{"compound": "amorphous InGaZnO4 of low density (5.24 g/cm³)", "system": "In atom (bonded to 5 O; 3.53 Å from the defect) at an O vacancy holding one H (charge +1; as H on metal; the missing O was bonded to 1 In, 1 Ga and 1 Zn; nearest metals Zn at 1.8 Å, In at 2.0 Å, Ga at 2.8 Å, Zn at 3.0 Å and Zn at 3.3 Å)", "method": "HSE06 on r2SCAN geometries", "remark": "such values missed their lab check, which had only other elements; a learned potential made the glass; the structure isn't a minimum in HSE06", "¹¹⁵In NMR quadrupolar coupling parameter C_Q [MHz]": -144}